| compound | symmetry | system | functional | remark | result |
|---|---|---|---|---|---|
| gaseous ZrEt⁺ | - | triplet, rearranged, cation of: ethylzirconium | ωB97M-V//ωB97X-D3(BJ) | the singlet is spin-contaminated, so the true gap is probably about twice this | ΔE_elec(singlet − triplet) 0.22 eV |
| half-monolayer (2×1) phase of O in triply coordinated sites on Mo(110) | - | C atom (bonded to 3 H and Al, and to Mo of the surface) of intact adsorbed AlMe3, 0.89 nm⁻² coverage | r2SCAN ΔSCF on r2SCAN+rVV10 geometries | its lab check passed, but had no case like this; at best metastable, as a reacted form is lower | binding energy of the C 1s photoemission line (zero at the Fermi level, calibrated using one measured line) 283.35 eV |
| InGaZnO4 quenched into the amorphous state at 3 K ps⁻¹ | - | In atom (bonded to 5 O; 3.72 Å from the defect) at interstitial H (charge -1; as H on metal; nearest metals Zn at 1.6 Å, Zn at 1.8 Å, Ga at 2.8 Å, Ga at 3.0 Å and In at 3.1 Å) | r²SCAN | such values missed their lab check, which had only other elements; a learned potential made the glass; usually not the lowest form at this charge | ¹¹⁵In C_Q 420 MHz; asymmetry parameter η of the electric field gradient tensor 0.24 |
| surface reaction NH_ad → H_ad + N_ad on Ir(111) in the presence of 7.8 coadsorbed NH per nm² | - | A = 1.03 nm² | RPBE//rev-vdW-DF2 | not checked against measurements | surface reaction energy ΔE, each adsorbate in its own cell -0.02 eV |
| single gas-phase pair of neutral Xe and Pb atoms | - | lowest electronic state found, interaction energy divided by the bare nuclear Coulomb repulsion | scalar-relativistic r2SCAN | not checked against measurements; lacks spin-orbit coupling, which matters here | ratio of the interatomic potential to the unscreened nuclear Coulomb repulsion at 3.25 Å -6.22e-06 |
| thiophene adsorbed on bare Rh(111) | - | coverage 1.01 per nm², intact | vdW-DF2 | the same calculation in r2SCAN+rVV10 missed its lab check; at best metastable, as a reacted form is lower in r2SCAN+rVV10 | adsorption energy E_ads (negative = exothermic) -1.20 eV |
| one Mg atom on free-standing monolayer h-BN with a single B vacancy whose 3 rim atoms are replaced by O | - | - | RPBE on r2SCAN+rVV10 geometries | not checked against measurements | Eb for penetration through the sheet, from the landing site 2.77 eV |
| tetragonal PTO | P4mm | P replacing O, at the 1b Wyckoff position with 1 Ti nearest neighbours, average distance 1.76 Å | r2SCAN with HSE06 band edges | such peaks were too low in GaN; this method missed its lab check on levels | Eem (radiative e⁻ capture, initial charge 0) 1.13 eV |
| silicon | - | In–Ga defect pair (In_Si–Ga_Si), charge -1, spin 1/2, about C3v symmetry, nucleus: Si with 4 Si at 2.35 to 2.36 Å, 5.78 Å from the atom with the most spin, mean of 3 alike | PBEsol on HSE06 geometries | - | integrated spin magnetization in the atom's Voronoi volume 0.016 electrons |
| SiI(ads) on Mo5Si3(110) with Si termination | - | - | r2SCAN+rVV10//rev-vdW-DF2 | the same calculation in rev-vdW-DF2 missed its lab check | E_form (ref. SiH4(g), HI(g), H2(g)) -1.60 eV |
| CN on NiSi(111) with mixed Ni/Si termination | - | A = 1.16 nm² | r2SCAN+rVV10//rev-vdW-DF2 | not checked against measurements | E_f/adsorbate (mean) at 0.9 per nm², gas references CH4, NH3 and H2 2.24 eV; E_f/adsorbate (mean) at 3.5 per nm², gas references CH4, NH3 and H2 2.41 eV; E_f/adsorbate (mean) at 5.2 per nm², gas references CH4, NH3 and H2 2.50 eV; E_f/adsorbate (mean) at 6.0 per nm², gas references CH4, NH3 and H2 2.63 eV; E_f/adsorbate (mean) at 6.9 per nm², gas references CH4, NH3 and H2 2.73 eV |
| clean TiN(100) surface | - | MoO2Br2 adsorbed on a full inhibitor layer of acetylacetone (enol) (bound by Hacac → C5H7O2* + ½ H2; 3.4 per nm²), supercell area of 1.78 nm² | optB88-vdW//r2SCAN+rVV10 | not checked against measurements; its electronic state is in doubt; the adsorbed precursor is ionized, so this holds only at about one per cell | ΔE_ads for the molecularly adsorbed state (negative = stable) -1.11 eV |
| monoclinic hafnia | - | vacancy–W defect pair (V_Hf–W_Hf), charge -2, atom: O with 1 W at 1.77 Å and 1 Hf at 2.13 Å, 1.8 Å from the defect | r²SCAN | - | O Bader charge q (ground state) -1.01 e; defect-induced change in the Bader charge on oxygen 0.28 e |
| β-Si3N4(0001) with 6.0 NH2 and 6.0 NH per nm² | - | N atom (in BCl2H5HfN3; bonded to H, B and Hf; donating an H bond to N) of the adsorbed product of the step Hf-N-H* + BCl3 → Hf-N-BCl2* + HCl (earlier: HfCl4 binds at N-H and loses Cl as HCl, then NH3 replaces the grafted group's Cl with NH2, releasing HCl (three times)), coverage 0.67 per nm² | r2SCAN on r2SCAN+rVV10 geometries | the product may have lower forms | ground-state q_Bader(N) -1.74 e; Q_Bader of N (final state, incl. core-hole charge) -1.46 e; number of electrons gained by the adsorbate on core-hole formation from Bader analysis, which overestimates the charge transfer 0.22 |
| gas-phase reaction Ni(dmamp)2 → Ni(dmamp) + dmamp | - | dmamp: 1-dimethylamino-2-methyl-2-propoxo | a collision-limit estimate on PBE0-D3(BJ) | not checked against measurements; a ground state's spin is unsure | log10 k∞ (s⁻¹), upper bound, 200 °C -22.6; log10 k∞ (s⁻¹), upper bound, 300 °C -14.6; log10 k∞ (s⁻¹), upper bound, 400 °C -9.0 |
| polar orthorhombic (Pca21) HfO2 with In on 3.12% of the cation sites and Ta on 3.12% of the cation sites | - | stress-free, one quasi-random Hf30InTaO64 cell, single domain, axis 1 the long one and 3 along the polarization as counted from fluorite | LDA | not checked against measurements | e33 piezoelectric coefficient -1.47 C/m²; e31 piezoelectric coefficient -1.37 C/m²; e32 piezoelectric coefficient -1.36 C/m²; e15 piezoelectric coefficient -0.17 C/m²; e24 piezoelectric coefficient 0.70 C/m² |